Computed values

GW (G₀W₀@HSE06) run on rhombohedral CsRb2LaI6 (R3) finished: theoretical minimum direct band gap = 6.228 eV
DFT-LDA run on CsRbAs2F8 (C2) finished: theoretical minimum direct band gap = 4.665 eV
DSH run on rhombohedral AuLaO2 (R-3m), fixed AgLaO2 cell finished: theoretical minimum direct band gap = 5.237 eV
r2SCAN meta-GGA run on rhombohedral ordered MgSe0.5Te0.5 (R3m), -3.6% biaxial (0001) strain at constant perpendicular cell length finished: theoretical minimum direct band gap = 2.404 eV
evGW0@r2SCAN run on rhombohedral LiMgSeI (R3m) finished: theoretical minimum direct band gap = 5.226 eV
B3LYP run on orthorhombic CN (Pnnm), +1% uniaxial deformation along [010] finished: theoretical minimum direct band gap = 6.489 eV, total energy per atom referenced to zero strain = 0.923 meV/atom, uniaxial stress (tension positive) = 4.745 GPa
HSE06 hybrid DFT run on monoclinic K2AcYSe4 (P2/m) finished: theoretical minimum direct band gap = 3.037 eV
HSE06 hybrid DFT run on trigonal RbAu3S2 (P-3m1) finished: theoretical minimum direct band gap = 3.254 eV
HSE06+D3 run on trigonal Ca2In2S5 (P-3m1), under biaxial strain of +0.8% in the (0001) plane finished: theoretical minimum direct band gap = 1.641 eV, total energy per atom referenced to zero strain = 0.979 meV/atom, mean in-plane stress σ∥ (positive = tensile) = 0.794 GPa
HSE06 hybrid DFT run on AlSiSe (R-3m), on the lattice of AlSiS finished: theoretical minimum direct band gap = 2.758 eV
AM05 run on trigonal ordered Mg0.75Hg0.25Se0.5Te0.5 (P3m1), fixed Cd3HgSe2Te2 cell finished: theoretical minimum direct band gap = 0.582 eV
HSE06 hybrid DFT run on BeMg3O4 (I-42m) finished: theoretical minimum direct band gap = 5.634 eV